Computed values

| Compound | Symmetry | System | Theory | Remark | Result |
|---|---|---|---|---|---|
| non-crystalline In–Ga–Zn oxide with [In]:[Ga]:[Zn] = 2:2:1 | - | O atom (neighbours Ga at 1.93 Å (which has 6 O), In at 2.14 Å (6 O), In at 2.17 Å (5 O), In at 2.27 Å (6 O); 2.45 Å from the defect) at interstitial H (charge -1; as H on metal; nearest metals Zn at 1.9 Å, In at 1.9 Å, In at 2.1 Å, In at 3.2 Å and In at 3.3 Å) | LAK ΔSCF on r2SCAN geometries | not checked against measurements; a learned potential made the glass; usually not the lowest form at this charge; without the cell's charged background, about 0.2 eV higher per unit of positive charge | ΔE_B(O 1s) with respect to the pristine-film O average -0.51 eV |
| non-crystalline InGaZnO₄ formed by cooling at 3 kelvin per picosecond | - | O atom (neighbours Ga at 1.86 Å (which has 3 O), Zn at 1.93 Å (4 O), In at 2.15 Å (5 O); 2.1 Å from the defect) at an O vacancy (charge 0; the missing O was bonded to 3 Ga; nearest metals Ga at 1.7 Å, Ga at 1.9 Å, Ga at 2.4 Å, Ga at 2.8 Å and Zn at 3.3 Å) | r2SCAN ΔSCF | not checked against measurements; a learned potential made the glass | ΔE_B(O 1s) with respect to the pristine-film O average -0.40 eV |
| monoclinic HfO₂(001) film with Ti₃AlC(001) top and bottom electrodes | - | O atom (bonded to 3 Hf at 2.04 to 2.21 Å; 3.1 Å from the defect's centre; 4.3 Å into the monoclinic HfO2(001) from the electrode's outer plane) at Al on Hf's site (2.8 Å into the monoclinic HfO2(001) from the electrode's outer plane) in a stack | PBEsol ΔSCF on r2SCAN geometries | atoms' shifts narrowly missed their lab check; one small model of the interface; the stack's own moments are left out | O 1s core-level shift (CLS) referenced to the same atom in the defect-free cell -0.30 eV; O 1s core-level shift in the initial-state approximation, with respect to the same atom in the absence of the defect -0.46 eV; final-state component of the O 1s CLS vs. the same atom in the defect-free cell 0.16 eV |
| monoclinic HfO₂(001)/amorphous SiO₂ stack | - | O atom (bonded to 2 Si at 1.59 to 1.79 Å with an angle of 134°; 2.3 Å from the defect's centre; 4.1 Å into the amorphous SiO2 from the interface) at interstitial H (charge -1; 5.2 Å into the amorphous SiO2 from the interface) in a stack | HSE06 ΔSCF | atoms' shifts narrowly missed their lab check; one small model of the interface | O 1s core-level shift (CLS) referenced to the same atom in the defect-free cell -2.66 eV |
| a-InZnO (In:Zn = 1:3) | - | O atom (neighbours Zn at 1.94 Å (which has 4 O), In at 2.03 Å (5 O), Zn at 2.06 Å (4 O), Zn at 2.09 Å (6 O); 2.53 Å from the defect) at interstitial H (charge -1; as H on metal; nearest metals Zn at 1.7 Å, Zn at 1.7 Å, Zn at 2.9 Å, In at 2.9 Å and Zn at 3.1 Å) | HSE06 ΔSCF on r2SCAN geometries | not checked against measurements; a learned potential made the glass; usually not the lowest form at this charge; without the cell's charged background, about 0.2 eV higher per unit of positive charge | ΔE_B(O 1s) with respect to the pristine-film O average -0.54 eV |
| β-Ga2O3 | C2/m | atom: O with 3 Ga at 1.84 to 1.94 Å, the higher in binding energy of 2 such | r2SCAN ΔSCF | such values missed their lab check | O 1s core-level binding energy shift relative to the average over O sites in the perfect crystal 0.12 eV |
| Si(001)–SiO₂ interface | - | O atom (bonded to 2 Si at 1.61 to 1.63 Å with an angle of 144°; 3.9 Å from the defect's centre; 1.8 Å into the amorphous SiO2 from the interface) at a Si dangling bond (backed by three Si, a model of the Pb1 centre) with N in place of the Si (charge 0; 1.2 Å into the Si from the interface) in a stack | PBEsol ΔSCF on HSE06 geometries | atoms' shifts narrowly missed their lab check; one small model of the interface | O 1s core-level shift (CLS) referenced to the same atom in the defect-free cell -0.05 eV; O 1s core-level shift in the initial-state approximation, with respect to the same atom in the absence of the defect -0.09 eV; final-state component of the O 1s CLS vs. the same atom in the defect-free cell 0.04 eV |
| α-cristobalite SiO₂(101) surface with 4.9 single silanol groups per nm² | - | O atom (in C2H6GaO3; bonded to 2 O) of the adsorbed product of the step O-GaMe2* + O3 → O-GaMe(CH2-OOOH)* (earlier: GaMe3 binds at O-H and loses Me as CH4), surface coverage 0.61 nm⁻² | PBEsol ΔSCF on r2SCAN+rVV10 geometries | not checked against measurements; the product may have lower forms; less sure, as electrons probably drifted into a level that the hole pulls down | core-level O 1s binding-energy shift (relative to O bonded to 2 O in gaseous O3) -6.95 eV |
| amorphous HfO₂/amorphous SiO₂ stack sandwiched between TiN(001) electrodes with 1.7 additional oxygen atoms/nm² | - | O atom (bonded to 2 Si at 1.60 to 1.63 Å with an angle of 156°; 2.5 Å from the defect's centre; 4.5 Å into the amorphous SiO2 from the electrode's outer plane) at F on O's site (2.1 Å into the amorphous SiO2 from the electrode's outer plane) in a stack | LAK ΔSCF on r2SCAN geometries | atoms' shifts narrowly missed their lab check; one small model of the interface; the shift's zero is unsure by a few tenths of an eV; includes this model's interface dipole | O 1s CLS vs. the mean BE 3–5.5 Å from the metal in defect-free a-HfO₂ 1.96 eV |
| bixbyite In₂O₃ | Ia-3 | Zn substituting for In, charge -1, on the In site with 6 O at 2.18 Å, atom: O with 3 In at 2.11 to 2.20 Å and 1 Zn at 2.17 Å, 2.2 Å from the defect | PBEsol ΔSCF on r2SCAN geometries | such values missed their lab check | binding-energy shift of the O 1s photoemission peak from its position in the defect-free material -0.63 eV |
| amorphous ZrO₂ film on amorphous Al₂O₃ | - | O atom (bonded to 3 Al at 1.75 to 1.98 Å; 4.5 Å from the defect's centre; 1.9 Å into the amorphous Al2O3 from the interface) at an O vacancy (charge 0; 0.6 Å into the amorphous ZrO2 from the interface) in a stack | r2SCAN ΔSCF on HSE06 geometries | atoms' shifts narrowly missed their lab check; one small model of the interface | O 1s core-level shift (CLS) referenced to the same atom in the defect-free cell -0.02 eV |
| amorphous Al2O3 on amorphous InGaZn4O7 | - | O atom (bonded to 1 H at 0.96 Å, 1 Al at 1.90 Å and 1 In at 2.26 Å; bonded to the added H; 1.2 Å into the amorphous Al2O3 from the interface) at an O vacancy with added 2 H (charge +2; 0.1 Å into the amorphous Al2O3 from the interface) in a stack | r2SCAN ΔSCF on HSE06 geometries | atoms' shifts narrowly missed their lab check; one small model of the interface; includes a wider rearrangement of the stack; atoms move off their sites; includes this model's interface dipole | O 1s XPS peak shift toward higher binding energy from the average position inside the amorphous InGaZn₄O₇ before the defect is introduced 2.05 eV |
| amorphous ZrO₂ film on amorphous SiO₂ | - | O atom (bonded to 3 Zr at 2.05 to 2.14 Å; 1.4 Å into the amorphous ZrO2 from the interface) in a stack | PBEsol ΔSCF on HSE06 geometries | atoms' shifts narrowly missed their lab check; one small model of the interface | O 1s CLS vs. mean BE inside a-ZrO₂ 0.15 eV; O 1s binding-energy shift in the initial-state approximation, referenced to the mean line inside the amorphous ZrO₂ layer 0.03 eV; core-hole screening contribution to the O 1s shift with respect to the average line in the interior of the amorphous ZrO₂ 0.12 eV |
| non-crystalline In–Ga–Zn oxide with [In]:[Ga]:[Zn] = 5:1:3 | - | O atom (neighbours In at 2.10 Å (which has 6 O), In at 2.11 Å (6 O), Zn at 2.20 Å (4 O), Zn at 2.22 Å (4 O); 2.58 Å from the defect) at interstitial H (charge -1; as H on metal; nearest metals Zn at 1.7 Å, Zn at 1.8 Å, Zn at 1.9 Å, In at 3.3 Å and In at 3.3 Å) | LAK ΔSCF on r2SCAN geometries | not checked against measurements; a learned potential made the glass; usually not the lowest form at this charge; without the cell's charged background, about 0.2 eV higher per unit of positive charge | ΔE_B(O 1s) with respect to the pristine-film O average -0.77 eV |
| a-InZnO (In:Zn = 1:1) | - | O atom (neighbours In at 2.06 Å (which has 5 O), In at 2.14 Å (5 O), In at 2.19 Å (6 O); 3.16 Å from the defect) at an O vacancy (charge 0; the missing O was bonded to 3 In and 1 Zn; nearest metals In at 2.0 Å, In at 2.4 Å, Zn at 2.6 Å, In at 2.8 Å and Zn at 3.4 Å) | r2SCAN ΔSCF | not checked against measurements; a learned potential made the glass | ΔE_B(O 1s) with respect to the pristine-film O average -0.49 eV |
| bare (110)-oriented tungsten surface | - | O atom (in OH; bonded to H, and to 3 W of the surface; one of 2 alike) of reacted H2O2 (split into 2 × OH (on W)), surface coverage 0.88 nm⁻² | RPBE ΔSCF on r2SCAN+rVV10 geometries | not checked against measurements; other products may be lower | shift in oxygen 1s binding energy from that of oxygen bonded to hydrogen and oxygen in H₂O₂ vapour, once the work function of the surface without the adsorbate is added -3.46 eV |
| non-crystalline In–Ga–Zn oxide with [In]:[Ga]:[Zn] = 5:1:6 | - | O atom (of a hydroxyl; neighbours Zn at 2.03 Å (which has 4 O), In at 2.25 Å (6 O), In at 2.33 Å (6 O); H at 0.971 Å; 0.97 Å from the defect) at interstitial H (charge +1; as a hydroxyl; nearest metals Zn at 2.4 Å, Zn at 2.6 Å, In at 2.7 Å, In at 2.9 Å and Zn at 3.0 Å) | HSE06 ΔSCF on r2SCAN geometries | a learned potential made the glass; without the cell's charged background, about 0.2 eV higher per unit of positive charge | ΔE_B(O 1s) with respect to the pristine-film O average 2.05 eV |
| amorphous Al₂O₃ layer on the SnO(001) substrate | - | O atom (bonded to 2 Al at 1.69 to 1.74 Å with an angle of 143°; 2.0 Å into the amorphous Al2O3 from the interface) in a stack | PBEsol ΔSCF on HSE06+D3(BJ) geometries | atoms' shifts narrowly missed their lab check; one small model of the interface; includes this model's interface dipole | O 1s binding energy shift relative to the average inside the SnO layer -0.02 eV; initial-state component of the oxygen 1s chemical shift from the mean peak position inside the SnO -1.60 eV; total minus initial-state O 1s core-level shift (both relative to the mean line inside the SnO) 1.58 eV |
| amorphous HfO₂ with 6.7 OH groups/nm² | - | O atom (bonded to H and C, and to Hf of the surface; donating an H bond to O) of intact adsorbed BuOH, surface coverage 0.84 nm⁻² | PBEsol ΔSCF on r2SCAN+rVV10 geometries | not checked against measurements; one small patch, and a learned potential made the glass | core-level O 1s binding-energy shift (relative to O bonded to H and C in gaseous BuOH) -1.23 eV |
| non-crystalline In–Ga–Zn oxide with [In]:[Ga]:[Zn] = 1:3:2 | - | O atom (of a hydroxyl; neighbours Ga at 1.92 Å (which has 5 O), In at 2.18 Å (5 O); H at 0.980 Å; 0.98 Å from the defect) at interstitial H (charge +1; as a hydroxyl; nearest metals Ga at 2.5 Å, In at 2.6 Å, Zn at 2.7 Å, Ga at 2.9 Å and Ga at 3.3 Å) | r2SCAN ΔSCF | a learned potential made the glass; without the cell's charged background, about 0.2 eV higher per unit of positive charge | ΔE_B(O 1s) with respect to the pristine-film O average 1.25 eV |
| α-Al2O3 | R-3c | Nb on Al's site, charge +2, atom: O with 1 Nb at 1.89 Å and 3 Al at 1.90 to 2.08 Å, 1.9 Å from the defect | PBEsol ΔSCF on r2SCAN geometries | such values missed their lab check | binding-energy shift of the O 1s photoemission peak from its position in the defect-free material 1.42 eV |
| amorphous Al₂O₃ film on amorphous InGaZnO₄ | - | O atom (bonded to 1 H at 0.97 Å, 1 Al at 1.94 Å and 1 Ga at 1.95 Å; bonded to the added H; 0.8 Å into the amorphous InGaZnO4 from the interface) at a Ga vacancy with added 2 H (charge +1; 2.0 Å into the amorphous InGaZnO4 from the interface) in a stack | HSE06 ΔSCF | atoms' shifts narrowly missed their lab check; one small model of the interface; includes a wider rearrangement of the stack; a lower structure may be missing | O 1s XPS peak shift toward higher binding energy from the average position inside the amorphous InGaZnO₄ before the defect is introduced 1.36 eV |
| amorphous Al₂O₃ film on amorphous In₃GaZn₂O₈ | - | O atom (bonded to 2 Al at 1.79 to 1.80 Å and 1 Ga at 1.90 Å; 1.3 Å into the amorphous Al2O3 from the interface) in a stack | r2SCAN ΔSCF on HSE06 geometries | atoms' shifts narrowly missed their lab check; one small model of the interface; includes this model's interface dipole | O 1s CLS vs. mean BE inside a-In₃GaZn₂O₈ 1.35 eV |
| Si(001)–HfO₂ interface | - | O atom (bonded to 3 Hf at 2.10 to 2.14 Å; 3.4 Å from the defect's centre; 2.3 Å into the amorphous HfO2 from the interface) at a Si dangling bond (backed by three Si) with P in place of the Si (charge 0; 0.5 Å into the Si from the interface) in a stack | HSE06 ΔSCF | atoms' shifts narrowly missed their lab check; one small model of the interface | O 1s XPS peak shift toward higher binding energy from the average position inside the amorphous HfO₂ before the defect is introduced -0.09 eV |
| non-crystalline In–Ga–Zn oxide with [In]:[Ga]:[Zn] = 3:1:1 | - | O atom (neighbours Zn at 1.96 Å (which has 4 O), Zn at 1.98 Å (5 O), Zn at 2.11 Å (4 O), In at 2.14 Å (5 O); 2.5 Å from the defect) at interstitial H (charge -1; as H on metal; nearest metals Ga at 1.7 Å, In at 1.8 Å, Zn at 2.7 Å, In at 3.2 Å and In at 3.3 Å) | HSE06 ΔSCF on r2SCAN geometries | not checked against measurements; a learned potential made the glass; usually not the lowest form at this charge; without the cell's charged background, about 0.2 eV higher per unit of positive charge | ΔE_B(O 1s) with respect to the pristine-film O average -0.67 eV |
| Al₂O₃/Al₀.₂₅Ga₀.₇₅N(0001) | - | O atom (bonded to 3 Al at 1.77 to 1.85 Å; 1.1 Å into the amorphous Al2O3 from the interface at the N face (000-1) of Al0.25Ga0.75N) in a stack | r2SCAN ΔSCF on HSE06 geometries | atoms' shifts narrowly missed their lab check; one small model of the interface; the glass has partly ordered | O 1s CLS vs. mean BE inside a-Al₂O₃ 0.43 eV |
| bare (111)-oriented copper surface | - | O atom (bonded to C and Hf; one of 2 alike) of intact adsorbed Hf(OMe)4, surface coverage 1.14 nm⁻² | RPBE ΔSCF on r2SCAN+rVV10 geometries | not checked against measurements; the hole is probably overscreened in this small cell; a charge-transfer final state, so the main line may lie higher | core-level O 1s binding-energy shift (relative to O bonded to C and Hf in gaseous Hf(OMe)4, after adding the adsorbate-free surface's work function) -0.88 eV |
| amorphous In-Ga-Zn oxide (In:Ga:Zn = 2:1:1) | - | O atom (of a hydroxyl; neighbours Ga at 1.93 Å (which has 5 O), In at 2.08 Å (6 O); H at 0.979 Å; 0.98 Å from the defect) at interstitial H (charge -1; as a hydroxyl; nearest metals Ga at 2.4 Å, In at 2.7 Å, In at 2.9 Å, Zn at 2.9 Å and In at 3.1 Å) | HSE06 ΔSCF on r2SCAN geometries | a learned potential made the glass; the structure isn't a minimum in HSE06; it may ionize in a larger cell; metals trap two of the electrons, and in HSE06 such forms are almost never as stable as charge +1; includes a lasting rearrangement of the glass; without the cell's charged background, about 0.2 eV higher per unit of positive charge | ΔE_B(O 1s) with respect to the pristine-film O average 1.17 eV |
| GaAs | - | Si substituting for Ga next to O substituting for As, charge +2, atom: O with 1 Si at 1.63 Å and 1 Ga at 1.99 Å, part of the defect | HSE06 ΔSCF on r2SCAN geometries | such values missed their lab check; one k-point can split like atoms by about 0.3 eV | O 1s core-level shift with respect to O_As in the +1 charge state 0.29 eV |
| Al₂O₃/cation-terminated In₀.₅Ga₀.₅As(001) | - | O atom (bonded to 3 Al at 1.80 to 2.04 Å and 1 In at 2.15 Å; 4.6 Å from the defect's centre; 1.4 Å into the amorphous Al2O3 from the interface) at an O vacancy (charge +2; 4.5 Å into the amorphous Al2O3 from the interface) in a stack | HSE06 ΔSCF | atoms' shifts narrowly missed their lab check; one small model of the interface; the alloy is an ordered stand-in | O 1s XPS peak shift toward higher binding energy from the average position inside the amorphous Al₂O₃ before the defect is introduced 0.79 eV |
| bare cubic TaN(100), distorted | - | O atom (bonded to H and O; donating an H bond to N) of intact adsorbed H2O2, coverage 0.65 per nm² | r2SCAN ΔSCF on r2SCAN+rVV10 geometries | not checked against measurements; the thin slab distorts; the surface is metastable, as it has a lower form; the slab is probably too thin, so it may be 0.4 eV off; at best metastable, as a reacted form is lower | shift in oxygen 1s binding energy from that of oxygen bonded to hydrogen and oxygen in H₂O₂ vapour, once the work function of the surface without the adsorbate is added -5.67 eV; initial-state part of the O 1s shift (relative to O bonded to H and O in gaseous H2O2, after adding the adsorbate-free surface's work function) 0.09 eV; final-state (screening) part of the O 1s shift (relative to O bonded to H and O in gaseous H2O2, after adding the adsorbate-free surface's work function) -5.76 eV |
| amorphous Al₂O₃ on single-layer MoS₂ | - | O atom (bonded to 1 H at 0.95 Å and 2 Al at 1.77 to 1.98 Å; 3.0 Å from the defect's centre; 2.2 Å into the amorphous Al2O3 from the interface) at an O dangling bond (backed by one Al) with F in place of the O (charge 0; 0.8 Å into the amorphous Al2O3 from the interface) in a stack | r2SCAN ΔSCF on HSE06+D3(BJ) geometries | atoms' shifts narrowly missed their lab check; one small model of the interface | O 1s core-level shift (CLS) referenced to the same atom in the defect-free cell 0.58 eV |